DFT results

Cd6HgS4Se3 [R3m, #160], cadmium-site indium (site 4 of 6), substitution level 1/18
functional: MACE-MPA-0 (machine-learned potential)
energy of substitution: 0.40 eV

Sr4SnP (strontium tin phosphide) [P4/mmm, #123], (101) facet, 8.7 Å thick film
functional: HSE06
workfunction: 1.87 eV

BiTe2Br4 [P-1, #2], two-dimensional (2D) nanosheet, 2 ML
functional: rVV10
electron affinity: 5.67 eV

Cd3Zn2S3Se2 [Imm2], (100) surface, 8.1 Å film
functional: r2SCAN
ionization potential: 5.97 eV

Rh-Ag compound RhAg8 [I4/mmm, #139], (100) facet, 8.5 Å thick film
functional: HSE12s
theoretical band gap Eg: 0.00 eV

Mg2In3GaO8 (magnesium indium gallium oxide) [R-3m, #166], indium-site zinc, substitution level 1/12
functional: r2SCAN
total magnetic moment per cell: 1 Bohr magnetons
largest local spin magnetic moment μ_spin: 0.124 Bohr magnetons

Gd3BiO7 [Cmcm], neutral O vacancy (site 1 of 4), 44-atom cell
functional: PBEsol
total magnetic moment per cell: 84 Bohr magnetons
largest local spin magnetic moment μ_spin: 6.863 Bohr magnetons

Sr4Ni4Sn7Si (strontium nickel tin silicide) [Cm, #8]
functional: SevenNet-0 (machine-learned potential)
vt (polycrystal): 1.640 km/s
Debye temperature from elastic wave velocities: 190.4 K

ordered Ge0.4Si0.6 [Cm, #8], neutral germanium vacancy (site 4 of 4), 30-site supercell, μ_Ge at the Ge-rich limit
functional: LDA
remark: doubtful: it includes the strain energy of another functional's geometry
defect formation energy: 3.19 eV

ordered Hf0.6Ti0.4Se2 [C2/m, #12], two-dimensional (2D) nanosheet, 2 ML
functional: HSE06+D3
theoretical minimum vertical band gap: 0.699 eV

TiFe2Co5 [I4/mmm]
functional: EAM (force field)
remark: without LO-TO splitting
highest Γ-point phonon frequency: 324 1/cm

MgSnO2 (magnesium tin oxide) [Ama2, #40], oxygen-site nitrogen (next to 1 Mg and 3 Sn), substitution level 1/16
functional: optB88-vdW
total magnetic moment per cell: 0.999 Bohr magnetons
largest local spin magnetic moment μ_spin: 0.195 Bohr magnetons

In3Se2 (indium selenide) [R-3m, #166], neutral argon interstitial, 35-atom host supercell
functional: PBEsol
electronic DOS in a window of about ±0.4 eV centered on the Fermi energy: 0.270 states/eV per atom

Pt-Al compound Pt5Al3 [Pbam, #55], platinum-site cobalt (next to 5 Al and 7 Pt), substitution level 1/20
functional: mTASK
electronic DOS in a window of about ±0.4 eV centered on the Fermi energy: 0.258 states/eV per atom

TiMoSi4 (titanium molybdenum silicide) [C2/m, #12], (100) facet, 13.5 Å thick film
functional: PBEsol
specific surface energy: 1.46 J m⁻²

SrRh2As2 [P21/c], (110) surface, 7.8 Å film
functional: PBEsol
specific surface energy: 0.84 J m⁻²